Computed values

Compound, Space group, System, Functional, Remark, Result
Sn2ZrTiS4Se4, P-1, -, r2SCAN+D3(BJ), -, mean distance from Ti to its 6 nearest neighbours 2.547 Å
Sn2Bi3InSe8 (tin bismuth indium selenide), C2/m, -, HSE06, -, formation energy -0.43 eV/atom
rock-salt plutonium monoantimonide(001) surface, -, film thickness 12.3 Å, HSE06, doubtful: it includes the strain energy of another functional's geometry, surface energy -0.36 J/m2
InGa2Sb3 (indium gallium antimonide), Cmc21, "(110) surface plane, film thickness 4.3 Å", PBEsol, -, ionization energy 5.12 eV